Ga2TeSe, 2D sheet, both in-plane lattice constants changed by -0.5%
functional: DFT (PBE)
remark: doubtful
IP: 5.5 eV

orthorhombic Zn5S3SeTe (space group Imm2), (001)-plane biaxial strain: -1%
functional: PET-OMAD-S (machine-learned potential)
E_strained − E_unstrained: 1.105 meV atom⁻¹
⟨σ_∥⟩ (tension positive): -0.839 GPa

Sc2GaAlN4 (space group I4/mmm)
functional: DFT (PBEsol)
calculated energy gap: 0.5 eV

Pt2GeSi (space group Pmn21), +3.6% shear strain between [001] and [100]
functional: DFT (PBEsol)
calculated energy gap: 0.0 eV

orthorhombic Al4P3As (space group Amm2), (001)-plane biaxial strain: -3.6%
functional: PET-OMat-S (machine-learned potential)
atomic volume: 21 A^3/atom

rhombohedral Li2TaNbO6 (space group R-3), (0001)-plane biaxial strain: -2%
functional: DFT (PBEsol)
a-axis lattice constant: 5.058 Å
cell parameter along the c axis: 13.93 Å
density: 6.194 g/cm^3
avg. NN distance r_NN: 1.946 Å
d_min(Ta–first shell): 1.978 Å
longest Ta–neighbour distance in the first coordination sphere: 1.978 Å

monoclinic Si5C3 (space group Pm)
functional: DFT (r2SCAN)
atomic volume: 12 A^3/atom

trigonal Ge2Si (space group P3m1)
functional: TASK
calculated energy gap: 1.1 eV

tetragonal CsRbSn2Br6 (space group P4/mmm), (100)-plane biaxial strain: +2%
functional: DFT (r2SCAN)
remark: doubtful
E_strained − E_unstrained: 4.859 meV atom⁻¹

tetragonal NbAs (space group I4_1md), ε_biax = +3% in the (100) plane, all other strains zero
functional: PET-OMat-S (machine-learned potential)
E_strained − E_unstrained: 31.58 meV atom⁻¹
⟨σ_∥⟩ (tension positive): 8.859 GPa

In2AlP2As (space group P3m1), at 1.5 GPa
functional: DFT (r2SCAN)
volume change: -2.021 %

rhombohedral Li3Zr2Ir3B (space group R3m), -1.5% strain applied along the [0001] axis
functional: DFT (PBEsol)
mean density of states in a window of roughly ±0.2 eV centred on E_F: 0.580 states/eV per atom
E_strained − E_unstrained: 2.050 meV atom⁻¹
stress along the uniaxial loading direction (positive for tension): -2.906 GPa